Calculated properties

| Formula | Space group | Method | Result |
|---|---|---|---|
| Tl2NiInF6 | Fm-3m, No. 225 | r²SCAN+U | net magnetic moment 0.10 μB per atom |
| Ba3Tm4O9 | R32, No. 155 | r²SCAN | bulk modulus 118 GPa |
| K3SrIn3I8 | R-3m | r²SCAN+rVV10 | mean Bader charge (K) 0.82 e; mean Bader charge (Sr) 1.54 e; mean Bader charge (In) 0.65 e; mean Bader charge (I) -0.74 e |
| V2Mo2Al | C2/m | r²SCAN | states at the Fermi level 0.58 per eV per atom |